formula  case  method  remark  result
surface step CH3CH2OH* + F* → CH3CH2O* + HF* on the (110) face of molybdenum  -  harmonic transition-state theory on rev-vdW-DF2  this method missed its lab check on barriers; a lower minimum lies just before the saddle  lg(kf/s⁻¹) at 200 °C, site-normalised, unit coverages 9.3; lg(kf/s⁻¹) at 300 °C, site-normalised, unit coverages 10.0; lg(kf/s⁻¹) at 400 °C, site-normalised, unit coverages 10.5
wurtzite Al0.75Sc0.25N with Ca on 2.08% of the cation sites and Zr on 2.08% of the cation sites  stress-free, one quasi-random Al34Sc12ZrCaN48 cell, single domain  r²SCAN+rVV10  this method missed its lab check  d33 15.4 pm/V; d31 -5.8 pm/V; d15 -3.0 pm/V; clamped-film piezoelectric coefficient d33,f along c 9.17 pm/V
reaction 3 Ir(CH2CHCH2)3(g) + 10 SiH3Cl(g) → Ir3Si5(s) + 9 CH3CHCH2(g) + 5 SiCl2(g) + 21/2 H2(g)  -  ωB97M-V with measured sublimation enthalpies and rev-vdW-DF2's formation energy of the solid  this method missed its lab check  enthalpy of reaction at 298 K -4.92 eV
amorphous InGaZnO4 with a surface OH concentration of 6.9 per nm²  reaction O-H* + O-SiHCl2* → (O)2SiHCl* + HCl (later ligand exchange; following O-H* + SiHCl3 → O-SiHCl2* + HCl; the grafted Si is bonded to one O of the surface), 1.16 nm² surface cell  r²SCAN+rVV10  may be largely strain; one patch of a glass that a learned potential made  ZPE contribution to the reaction energy, taken to the separated products -0.11 eV
gas-phase dissociative electron attachment e⁻ + SiMe2(NH2) → SiMe(NH2) + CH3⁻  -  r²SCAN-D4//ωB97X-D3(BJ)  not checked against measurements  reaction threshold energy from thermochemistry at 0 K 2.30 eV
amorphous Si3N4 with 4.3 NH2 and 4.3 NH per nm²  HfCl4 adsorbed, 1.16 nm² cell  r²SCAN+rVV10  not checked against measurements; one patch of a glass that a learned potential made; the slab has a lower form  energy change on adsorption of the intact molecule (negative if bound) -2.08 eV
Rh(C2H4)2(acac)/N2H4 thermal ALD process for Rh on Rh(211)  doses: 10 Pa for 2 s then 100 Pa for 10 s, with 5 s purges, acac: acetylacetonate  a mean-field microkinetic model on r²SCAN+rVV10//rev-vdW-DF2 (worse than guessing on published processes)  this model missed its lab check; every site acts as a step edge in the model; the model has no sink for the precursor's carbon, so any that stays limits growth; the slab's lower magnetic state isn't used  bottom of the ALD process temperature window, scan of 50–400 °C 275 °C
gas-phase EI fragmentation pathway WHCl + e⁻ → WH + Cl⁺ + 2e⁻  -  CCSD(T)//ωB97X-D3(BJ)  not checked against measurements  reaction threshold energy from thermochemistry at 0 K 17.20 eV
second transition state in the aqueous cleavage of the In-O bond of In(OH)2(H2O)-OIn(OH)2(H2O) (a cluster model of In2O3) by two HF  3 further explicit waters, etchant at 1 mol/L, its parts already together, a path on which the metal first binds the new group; at this point: In-O breaks  ωB97M-V/SMD//B3LYP-D4  -  WBI(In–O_leaving) 0.07; intrinsic atomic orbital (IAO) charge on the In center 1.66 e; IAO partial charge of the leaving oxygen atom -0.91 e
pristine Ta(110)  C atom (in C8H10O2Ru; bonded to O and Ru, and to 3 Ta of the surface; one of 2 alike) of the adsorbed product of the step Ru(dmbd)(CO)3 → Ru(dmbd)(CO)2* + CO* (dmbd = 2,3-dimethylbutadiene), adsorption density 0.81 nm⁻²  RPBE ΔSCF on r²SCAN+rVV10 geometries  not checked against measurements; the product may have lower forms  chemical shift ΔEb of the C 1s photoelectron line, aligned to vacuum by adding the pre-adsorption work function and referred to C attached to O and Ru in gas-phase Ru(dmbd)(CO)3 -3.61 eV
reaction Ru(cymene)(tmm)* → Ru(cyclo[C(CH(CH3)2)CHCHC(CH2)CHCH])(tmm)* + H* on Ru(0001) precovered with 10.1 H per nm²  1.59 nm² cell, cymene: p-cymene, tmm: trimethylenemethane  harmonic transition-state theory on optB88-vdW//rev-vdW-DF2  the same calculation in rev-vdW-DF2 missed its lab check on clean surfaces' barriers; the search may have missed a lower arrangement of the layer; may be too fast, as any rise to the separated fragments isn't counted  log10 of the forward rate constant in s⁻¹ at 200 °C 11.2; log10 of the forward rate constant in s⁻¹ at 300 °C 11.5; log10 of the forward rate constant in s⁻¹ at 400 °C 11.7
substitutional Hf on an In site with added H near the amorphous HfO2/amorphous In3GaZn2O8 interface  3.1 Å into the a-In3GaZn2O8 from interface 1  HSE06  one site in one model; not checked against measurements  hydrogen binding energy with respect to interstitial H 6.3 Å into amorphous In3GaZn2O8 (positive = bound), Fermi level at the valence-band maximum of amorphous In3GaZn2O8 -0.39 eV; binding energy relative to interstitial H 6.3 Å into amorphous In3GaZn2O8, bound positive, midgap Fermi level of amorphous In3GaZn2O8 -0.39 eV; Eb (positive if bound) vs. interstitial H 6.3 Å into amorphous In3GaZn2O8, EF at the conduction band minimum of amorphous In3GaZn2O8 -0.39 eV
H/Si(110) surface, H-covered everywhere but the reaction site  reaction GeCl2(g) → GeCl2* (addition to dangling bonds; the Ge atom bridges the two sites) at two bonded surface atoms (bare Ge and bare Ge), 1.25 nm² surface cell  transition-state theory on HSE06-D3(BJ)//r²SCAN+rVV10 with a CCSD(T) cluster correction  r2SCAN+rVV10 missed its lab check on barriers; a barrierless path may exist  log k (base 10, s⁻¹) referenced to the adsorbed state, T = 1000 °C 11.6
a-Ta2O5  reaction Ta-O + H2 → Ta-H + H-O of one molecule with one Ta-O bond, representative scissile bond of 2.02 Å, attacked Ta center 6-fold coordinated by O, departing O 2-fold by Ta with a bond angle of 167°  rev-vdW-DF2 on r²SCAN+rVV10 geometries  the same calculation in r2SCAN+rVV10 missed its lab check on reaction energies; a learned potential made the glass; other bonds change too; the search is unsure in glasses with a metal; reducing the cations instead may be far more favourable; the attacked bond doesn't fully break  reaction energy relative to the gas-phase molecule and the pristine glass (negative = exothermic) 1.18 eV
reaction C2HF5(g) → CF3CHF(g) + F(g)  parent molecule: pentafluoroethane  PBE0-D3(BJ)//ωB97X-D3(BJ)  not checked against measurements  bond dissociation energy at 0 K 4.88 eV
HfO2 on Ga-terminated GaAs(001)  As atom (bonded to 4 Ga at 2.38 to 2.44 Å; 2.2 Å into the GaAs from the interface) in a stack  HSE06  one small model of the interface  IAO partial charge on As in the ground state -0.15 e